DFT results

## Ta<sub>4</sub>WCr (P4/mmm, no. 123), (110)-oriented surface, t<sub>film</sub> = 6.7 Å
HSE results
workfunction: 4.85 eV

## V<sub>5</sub>B<sub>2</sub>P (I4/mcm, no. 140), neutral antisite P on the vanadium sublattice (P<sub>V</sub>) (14-fold site), 32-atom cell, chemical potentials of the pure elements
GGA-PBEsol results
formation energy E<sub>f</sub>: 2.44 eV

## TaPd<sub>6</sub>Zn (P4/mmm, no. 123)
OFR2 results
electronic density of states near the Fermi level (within about 0.4 eV): 0.499 states/eV per atom

## Ca<sub>2</sub>Ir<sub>3</sub>Si (R-3m, no. 166), neutral antisite Ir on the Si sublattice (Ir<sub>Si</sub>), 24-atom cell, chemical potentials of the pure elements
HSE results
remark: doubtful: it includes the strain energy of another functional's geometry
formation energy E<sub>f</sub>: 1.33 eV

## Ca2Ni (Cmcm), (001) surface, 6.0 Å film
r²SCAN results
surface energy σ: 0.61 J m-2

## Sc4CBiPb (Cmcm)
HSE results
calculated electronic band gap: 0.00 eV

## CuAl<sub>2</sub>O<sub>4</sub> (I4<sub>1</sub>/amd, no. 141), substitutional Mn impurity at the Cu site (Mn<sub>Cu</sub>), substitution level 1/4
rev-vdW-DF2 results
electronic density of states near the Fermi level (within about 0.4 eV): 0.504 states/eV per atom
spin polarization around the Fermi energy: 7.30 %
net spin magnetic moment per cell: 4.832 μB
largest atomic spin magnetic moment: 3.824 μB

## L12 VPt<sub>3</sub>, substitutional Sc impurity at the Pt site (Sc<sub>Pt</sub>), substitution level 1/24
r²SCAN results
electronic density of states near the Fermi level (within about 0.4 eV): 0.823 states/eV per atom
spin polarization around the Fermi energy: 69.12 %
net spin magnetic moment per cell: 12.61 μB
largest atomic spin magnetic moment: 1.769 μB

## BaCu2GeSe4 (P3121)
SevenNet-l3i5 (machine-learned potential) results
ΔH<sub>f</sub>: -0.73 eV per atom

## Ti6CuGa2 (P-62m), (10-10) surface, 6.3 Å film
GGA-PBEsol results
electronic density of states near the Fermi level (within about 0.2 eV): 1.520 states/eV per atom

## La<sub>2</sub>PdCuGe<sub>2</sub> (P-6m2, no. 187)
GGA-PBEsol results
ΔH<sub>f</sub>: -0.80 eV per atom

## LaMnFeSi<sub>2</sub> (I-4m2, no. 119), (100)-oriented surface, t<sub>film</sub> = 4.0 Å
GGA-PBEsol results
net spin moment: 0.78 Bohr magnetons per atom

## Mo<sub>2</sub>Pd<sub>3</sub>, (001)-oriented slab, ≈10-Å-thick layer, film plane {100} in the underlying cubic frame, outermost Pd exchanged for Ag
vdW-DF3-opt1 results
workfunction: 4.44 eV

## VRuTe<sub>3</sub> (R-3, no. 148)
HSE results
remark: doubtful: the cell and its end members may not have kept one structure
mixing energy relative to Ru<sub>2</sub>Te<sub>3</sub> and V<sub>2</sub>Te<sub>3</sub> in the R-3 structure: 11.69 meV/atom

## KLaTi2O6 (C2/m), S substituting for O (4-fold site), 1 in 18
r²SCAN results
substitution energy E<sub>sub</sub>: 2.72 eV

## BaAuSbTe<sub>3</sub> (P2<sub>1</sub>/m, no. 11)
GGA-PBEsol results
remark: doubtful: the gap is so narrow that the bands may be inverted
directionally averaged hole effective mass (harmonic mean): 0.813 m_0